| formula | symmetry | case | method | remark | theoretical energy band gap [eV] |
|---|---|---|---|---|---|
| tetragonal BaGd₂PdO₅ | P4/mbm, No. 127 | - | HSE03 | - | 3.77 |
| triclinic AgAuHg₂S₂ | P1̄, No. 2 | - | mBEEF | doubtful: it relaxed to a cell whose proportions differ from the given one's by over 8% | 1.73 |
| chalcopyrite CdSnSb₂ (1 1 0) surface | - | 18.4 Å thick layer | SCAN+rVV10 | doubtful: the gap is so narrow that the bands may be crossed or inverted | 0.14 |
| monoclinic K₂MoO₂S₂ (0 0 1) surface | C2/c, No. 15 | 12.3 Å thick layer | HSEsol+SOC | - | 3.25 |
| orthorhombic IrGe₄ (0 0 1) surface | Ccce, No. 68 | 5.7 Å thick layer | DFT-r2SCAN | - | 0.00 |
| IrSF | P3m1 | sheet, 2 layers | HISS | - | 2.78 |
| trigonal Ti₃Co₂Cu (101̄0) surface | P3̄m1, No. 164 | 7.2 Å thick layer | BEEF-vdW | - | 0.00 |
| cubic V₃Mo (1 1 0) surface | Fm3̄m, No. 225 | 6.4 Å thick layer | HISS | - | 0.00 |
| monoclinic Pt₃TeSe₃S₂ | Cm, No. 8 | - | HSE06+D3(BJ) | - | 0.00 |
| tetragonal MoAlSb | I4mm, No. 107 | - | HSEsol | - | 0.00 |
| monoclinic HgTeSe₂ | C2/m, No. 12 | sheet, number of layers: 1 | evGW0@r2SCAN | - | 3.20 |
| MgIr₄ | - | (110) film, t_film ≈ 13 Å, surface ∥ parent {210}_cubic, outermost Ir → Ru | optB88-vdW | - | 0.00 |
| tetragonal CaNiPN (1 0 0) surface | P4/nmm, No. 129 | 9.0 Å thick layer | DFT-HSE06 | - | 0.00 |
| trigonal Ag₂TeI₆ | P3̄1m, No. 162 | sheet, 2 ML | r2SCAN+D3(BJ) | - | 1.50 |
| monoclinic Sc₄Ni₄Ga₃Si | P2/m, No. 10 | - | DFT-HSE06 | - | 0.00 |
| monoclinic Mg₂VBr₆ | C2/m, No. 12 | - | HSE06+D3(BJ) | - | 4.13 |
| tetragonal Sn₂HgBi₂ | P4/mbm, No. 127 | - | DFT-HSE06 | - | 0.00 |
| rhombohedral Co₃Pd₂Ni₃ (112̄0) surface | R3m, No. 160 | 5.1 Å thick layer | DFT-r2SCAN | - | 0.00 |
| monoclinic LaY₃Lu₄O₁₂ | Pm, No. 6 | - | DFT-HSE06 | - | 6.30 |
| orthorhombic LaPtNi₄ | Cmmm, No. 65 | - | DFT-r2SCAN | - | 0.00 |
| tetragonal PdCu₄Zn₅ (1 1 0) surface | P4/mmm, No. 123 | 8.3 Å thick layer | DFT-HSE06 | - | 0.00 |
| tetragonal SrCuGa₂Al (1 0 0) surface | I4̄m2, No. 119 | 10.5 Å thick layer | r2SCAN+SOC | - | 0.00 |
| orthorhombic Ta₃Mn₃Co₃AlGa₂ | Imm2, No. 44 | - | AM05 | - | 0.00 |
| InGa3AlP4Sb | Pm | - | DFT-HSE06 | - | 0.74 |